Simulation summary

| Compound | Symmetry | Case | Theory | Remark | Surface energy [J/m²] |
|---|---|---|---|---|---|
| PtIn₂ | I4/mcm | (101) slab, 10.6 Å film | HSEsol+SOC | doubtful: it includes the strain energy of another functional's geometry | 0.98 |
| Al₂Si₂O₇ | P2₁/c | (010) slab, 4.7 Å film | hybrid DFT (HSE06) | - | 0.87 |
| SrAu₅Ga | I4̄m2 | (100) slab, 7.1 Å film | DFT (r2SCAN) | - | 0.80 |
| Sr2SiO4 | Fddd | (001) surface, 16.1 Å film | rigid-ion Morse (force field) | - | 0.82 |
| Co₃Pt₂Ni₄ | C2/m | (110) slab, 9.7 Å film | hybrid DFT (HSE06) | doubtful: it includes the strain energy of another functional's geometry | 1.66 |
| FeSeO₄ (ferrous selenate) | Pmn2₁ | (100) slab, 11.9 Å film | DFT (PBEsol) | not the ground state | 0.40 |
| GaAl2As3 | Cmc21 | (010) surface, 10.4 Å film | DFT (LDA) | doubtful: it includes the strain energy of another functional's geometry | 0.76 |
| UGe₃ | Pm3̄m | (111) slab, 4.8 Å film | PET-MAD-S 1.6 (machine-learned potential) | - | 1.19 |
| CaCoNiSi₂ | I4̄m2 | (100) slab, 3.9 Å film | DFT (PBEsol) | - | 1.71 |
| Ca₃Co₄Ga₂ | C2/m | (110) slab, 7.6 Å film | DFT (PBEsol) | - | 1.37 |
| La₂Cu₃Al | P6₃/mmc | (101̄0) slab, 14.4 Å film | DFT (r2SCAN) | - | 0.98 |
| Pt₂Sn | I4/mmm | (100) slab, 3.9 Å film | DFT (PBEsol) | - | 1.56 |
| Ta₅Rh₄Pd | P4/mmm | (101) slab, 5.6 Å film | HSE03 | doubtful: it includes the strain energy of another functional's geometry | 2.71 |
| Ag₄Al₃ | R3m | (112̄0) slab, 5.8 Å film | EAM (force field) | - | 1.09 |
| MgYPdAu | F4̄3m | (110) slab, 9.6 Å film | rMS-RPBEl | doubtful: it includes the strain energy of another functional's geometry | 0.96 |
| monoclinic aluminum orthoniobate | C2/m | (110) slab, 10.7 Å film | SCAN | doubtful: it includes the strain energy of another functional's geometry | 0.99 |
| TiNbSb | I4mm | (100) slab, 7.0 Å film | PET-MAD-S 1.6 (machine-learned potential) | - | 1.87 |
| SnZnO2 | Pm | (010) surface, 11.9 Å film | DFT (PBEsol) | - | 0.61 |
| Y5RhAu4 | P4/mmm | (110) surface, 7.5 Å film | DFT (LDA) | doubtful: it includes the strain energy of another functional's geometry | 1.39 |
| FePt₂ | I4/mmm | (001) slab, 11.3 Å film | hybrid DFT (HSE06) | doubtful: it includes the strain energy of another functional's geometry | 1.44 |
| WPd₈ | I4/mmm | (110) slab, 11.6 Å film | SG4 | doubtful: it includes the strain energy of another functional's geometry | 1.78 |
| MgHgTe₂ | I4̄2d | (110) slab, 13.7 Å film | DFT (LDA) | doubtful: it includes the strain energy of another functional's geometry | 0.32 |
| SrMg₅P₄ | P3̄m1 | (112̄0) slab, 8.4 Å film | r2SCAN+D3(BJ)-ATM | - | 1.06 |
| PbSn₂Se₂Te | P3m1 | (112̄0) slab, 8.6 Å film | r2SCAN+rVV10 | doubtful: it includes the strain energy of another functional's geometry | 0.36 |
| TiNb₂Ru₆Al₃ | Immm | (001) slab, 19.4 Å film | DFT (r2SCAN) | - | 2.66 |
| Pd2AsTe | P-6m2 | (11-20) surface, 6.0 Å film | HSEsol | doubtful: it includes the strain energy of another functional's geometry | 0.64 |
| W₄Mo₄Cr | Fmmm | (010) slab, 9.3 Å film | DFT (PBEsol) | - | 3.52 |
| KNaC2 | Pnma | (010) surface, 8.2 Å film | DFT (LDA) | doubtful: it includes the strain energy of another functional's geometry | 0.49 |
| Ca2YAg | P4mm | (110) surface, 12.9 Å film | MACE-MPA-0 (machine-learned potential) | - | 0.55 |
| IrCo₃Ni₂ | P3m1 | (112̄0) slab, 6.4 Å film | DFT (LDA) | doubtful: it includes the strain energy of another functional's geometry | 3.29 |
| La2OSe2 | Cmc21 | (110) surface, 12.0 Å film | PBEsol+D3(BJ) | doubtful: it includes the strain energy of another functional's geometry | 1.37 |
| MgLaGa₂Al | I4̄m2 | (100) slab, 6.5 Å film | DFT (LDA) | doubtful: it includes the strain energy of another functional's geometry | 1.29 |